DFT results

Ir(acac)(CO)2* → Ir(CO)2* + acac* (acac = acetylacetonate) on Ir(211) with a preadsorbed CO layer of 7.7 per nm², 1.82 nm² cell, acac: acetylacetonate / harmonic transition-state theory on RPBE//rev-vdW-DF2 (remark: an adsorbed state may be short-lived; it may split as it lands; may be too fast, as any rise to the separated fragments isn't counted; the reactant is unbound in this method, so this means little) / log₁₀ of the forward rate constant k_f (s⁻¹) at 200 °C: 11.4 / log₁₀ of the forward rate constant k_f (s⁻¹) at 300 °C: 11.8 / log₁₀ of the forward rate constant k_f (s⁻¹) at 400 °C: 12.1
the reaction MoCp2Cl2* → MoCp2Cl* + Cl* on Mo(110) precovered with 5.7 CH3 per nm², 1.75 nm² cell / harmonic transition-state theory on RPBE//rev-vdW-DF2 (remark: an adsorbed state may be short-lived; may be too fast, as any rise to the separated fragments isn't counted; the reactant is unbound in this method, so this means little) / log₁₀ of the forward rate constant k_f (s⁻¹) at 200 °C: 7.9 / log₁₀ of the forward rate constant k_f (s⁻¹) at 300 °C: 8.8 / log₁₀ of the forward rate constant k_f (s⁻¹) at 400 °C: 9.4
reaction (CH3)2NNH2* + O* → CH3N(CH2)NH2* + OH* on Ru(0001) precovered with 9.8 O per nm², 1.02 nm² cell / harmonic transition-state theory on r2SCAN+rVV10//rev-vdW-DF2 (remark: the same calculation in rev-vdW-DF2 missed its lab check on clean surfaces' barriers; may be too fast, as any rise to the separated fragments isn't counted) / log10 of the forward rate constant in site⁻¹ s⁻¹ at 200 °C and unit coverages: 0.8 / log10 of the forward rate constant in site⁻¹ s⁻¹ at 300 °C and unit coverages: 3.1 / log10 of the forward rate constant in site⁻¹ s⁻¹ at 400 °C and unit coverages: 4.7
dissociation of adsorbed N2H4 into 2 adsorbed NH2 on Rh(211) with 2.8 preadsorbed CH2CHCH2 per nm², 1.07 nm² cell / harmonic transition-state theory on rev-vdW-DF2 (remark: this method missed its lab check on clean surfaces' barriers) / log₁₀ of the forward rate constant k_f (s⁻¹) at 200 °C: 9.1 / log₁₀ of the forward rate constant k_f (s⁻¹) at 300 °C: 9.8 / log₁₀ of the forward rate constant k_f (s⁻¹) at 400 °C: 10.3 / log10 of the reverse rate constant in s⁻¹ at 300 °C, per site at unit coverages: -5.2